DFT results

RPBE//rev-vdW-DF2 gives the Rh(100) surface with adsorbed 1,3-cyclohexadiene (1.16 nm² cell, chd: 1,3-cyclohexadiene) (remark: not checked against measurements; lies above a mixture of thinner and denser layers in rev-vdW-DF2) an integral adsorption energy per adsorbate at 2.6 nm⁻² (negative if bound) of -0.27 eV.